Simulation summary

Crystal; Space group; System; Method; Remark; Result
surface decomposition of AlHCl* to AlH* + Cl* on the Al termination of Al3Ta(110); -; -; RPBE//rev-vdW-DF2; this method puts whole depositions too far uphill; reaction energy with each species adsorbed separately 0.50 eV
trigonal Pt2Al3; P-3m1; 0.2 at.% excess Pt; RPBE + transition-state theory with r²SCAN vibrations; "the same calculation in r2SCAN missed its lab check on diffusion in compounds; a lower path may exist"; "activation energy for net-transport (non-tracer) diffusion of whole formula units in the basal plane at 300 °C 1.83 eV; log10[Df.u. (cm² s⁻¹)] for net mass transport, not tracer diffusion, at 100 °C, ⊥ c -28.1; log10[Df.u. (cm² s⁻¹)] for net mass transport, not tracer diffusion, at 300 °C, ⊥ c -20.2; log10[Df.u. (cm² s⁻¹)] for net mass transport, not tracer diffusion, at 400 °C, ⊥ c -17.7"
gas-phase dissociative electron attachment e⁻ + SiH3Et → SiH2Et⁻ + H; -; -; B2GP-PLYP-D3(BJ)//ωB97X-D3(BJ); not checked against measurements; 0 K thermochemical limit for the reaction 2.77 eV
gas-phase reaction Si(GeH3)(OMe)3 → Si(OMe)3 + GeH3; -; -; a collision-limit estimate on ωB97M-V//PBE0-D3(BJ); not checked against measurements; "log10 of the upper-bound first-order rate constant (s⁻¹) in the high-pressure limit at 200 °C -17.5; log10 of the upper-bound first-order rate constant (s⁻¹) in the high-pressure limit at 300 °C -11.3; log10 of the upper-bound first-order rate constant (s⁻¹) in the high-pressure limit at 400 °C -6.9"
amorphous oxide with a metal composition of In:Ga:Zn = 5:1:6; -; In atom (bonded to 6 O at 2.10 to 2.55 Å), defect-free, quenched sample 3; HSE06 on r²SCAN geometries; "such values missed their lab check, which had only other elements; a learned potential made the glass"; ¹¹⁵In C_Q 274 MHz
β-MgPd3; -; averaged over orientations, single crystal with fully diffuse surfaces; r²SCAN with spin–orbit coupling + a Boltzmann size-effect model; "not checked against measurements; its bulk resistivity comes from a calculation that missed its lab check"; "ρ_film (5 nm, 295 K) 18.7 μΩ-cm; ρ_film (10 nm, 295 K) 14.2 μΩ-cm; ρ_film (20 nm, 295 K) 11.6 μΩ-cm; ρ_film (50 nm, 295 K) 9.96 μΩ-cm"
InGaZnO4 in a low-density amorphous state at 4.75 g/cm³; -; "O atom (bonded to 1 In and 2 Zn; 3.47 Å from the defect) at an O vacancy holding two H (charge 0; as two H on metals; the missing O was bonded to 2 In, 1 Ga and 1 Zn; nearest metals In at 2.0 Å, Ga at 2.3 Å, In at 2.5 Å, Zn at 2.5 Å and Zn at 3.4 Å)"; r2SCAN meta-GGA; "such values missed their lab check; a learned potential made the glass"; "¹⁷O quadrupole coupling constant (C_Q) 6.02 MHz; electric field gradient asymmetry parameter 0.34"
aqueous-phase ligand substitution step [Ni(H2O)6]²⁺ + C2H3N ⇄ [Ni(C2H3N)(H2O)5]²⁺ + H2O; -; ligand, in any protonation state: acetonitrile; ωB97M-V/C-PCM//B3LYP-D4 with no outer waters; the same calculation in ωB97M-V/SMD missed its lab check; log K for binding at 25 °C -0.2
freestanding ZrO2 membrane with (011) faces and 8 cation layers, derived from the polar oIII polymorph (Pca2_1); -; polar axis c, at +1.5% biaxial strain, with 1 × (OH⁻ added on the positive face and H⁺ added on the negative face) per 39 Å² cell; r²SCAN+rVV10; not checked against measurements; "σxx of the identically strained bulk (x ∥ 5.35 Å in-plane lattice vector, tensile > 0) 5.43 GPa; σyy of the identically strained bulk (in-plane y ⊥ 5.35 Å lattice vector, tensile > 0) 4.62 GPa; magnitude of the in-plane shearing stress parallel to the cell's 5.35 Å side in a bulk crystal under identical strain 0.01 GPa; surface stress σs parallel to the 5.35 Å side of the cell (+ tensile, − compressive) -0.22 N/m; surface stress τ transverse to the 5.35 Å unit-cell edge (τ > 0 tensile) 3.45 N/m; magnitude of the surface shear stress along the 5.35 Å cell edge 0.02 N/m"
amorphous In-Zn oxide (In:Zn = 1:2); -; Zn atom (bonded to 4 O at 1.89 to 2.12 Å), defect-free, quenched sample 2; r²SCAN with semicore states; "such values missed their lab check; a learned potential made the glass"; QCC C_Q for Zn-67 -28.4 MHz
bare ruthenium(0001) versus amorphous SiO2, OH coverage 4.1 nm⁻²; -; "initial uptake of (ethylcyclopentadienyl)(pyrrolyl)ruthenium after the inhibitor bis(dimethylamino)dimethylsilane (100 Pa; a layer with a one-molecule gap in each cell wherever it stays), precursor at 10 Pa"; transition-state theory on r²SCAN+rVV10 (no better than guessing on published processes); "this method missed its lab check on sticking probabilities; first steps on ideal surfaces, not a film's selectivity; one patch of a glass that a learned potential made; the limits are for a further step that takes 1 s or no time; the slab has a lower form; this approach missed its lab check on selectivity; uptake on Ru(0001) is rough; uptake on SiO2 is rough"; "lower limit of log10 of the uptake-rate ratio Ru(0001)/SiO2 at 250 °C 8.5; upper limit of log10 of the uptake rate on Ru(0001) over that on SiO2 at 250 °C 11.5"
hydrogen–lithium neutral-atom pair in isolation; -; lowest electronic state found, head-on collision, by centre-of-mass energy; scalar-relativistic r²SCAN; not checked against measurements; "internuclear separation at closest approach for E = 1 eV 0.942 angstrom; internuclear separation at closest approach for E = 3 eV 0.838 angstrom; internuclear separation at closest approach for E = 10 eV 0.635 angstrom; internuclear separation at closest approach for E = 30 eV 0.3918 angstrom; internuclear separation at closest approach for E = 100 eV 0.1934 angstrom; internuclear separation at closest approach for E = 300 eV 0.0945 angstrom"
Hf0.5Zr0.5O2:Al,F (P21/c monoclinic) with 12.5% cation-site Al and 6.25% anion-site F; -; stress-free, one quasi-random Hf14Zr14Al4O60F4 cell; r²SCAN+rVV10; -; "mean static k value at fixed strain 17.6; lowest principal clamped static permittivity ε^S 14.8; middle eigenvalue of the static dielectric tensor at fixed strain 18.2; maximum principal value of the clamped static dielectric tensor (constant strain) 19.9"
RuAl (CsCl prototype), Σ5 (310)[001] symmetric tilt GB, Co on Al site; -; one solute atom per 0.84 nm²; RPBE; "not checked against measurements; the host has moments that may be an artifact"; Rice-Wang strengthening energy per solute atom (positive = strengthening, negative = embrittling), solute left at its as-cleaved site 0.45 eV
monoclinic HfO2; P21/c; tungsten interstitial, charge +1, spin 1/2, about C1 symmetry, nucleus: O with 4 Hf at 2.13 to 2.35 Å, 2.85 Å from the atom with the most spin; DD-PBE0 on HSE06 geometries; -; "¹⁷O A_iso -30.4 MHz; electron–nuclear dipolar coupling constant T for ¹⁷O (A∥ = A_iso + 2T) -6.63 MHz; eQV_zz/h at the ¹⁷O nucleus 0.60 MHz; atomic spin population (Voronoi partitioning) 0.059 electrons"
aqueous cleavage of the Si-H bond of Si(NH2)3-H (a cluster model of hydrogen-rich nitride or polysilazane) by OH⁻; -; 3 further explicit waters, etchant at 1 mol/L, associative path; PBE0-D3(BJ)/SMD//B3LYP-D4; this method missed its lab check; G_rel of the product complex (25 °C, reference: infinitely separated reactants) -69.3 kJ/mol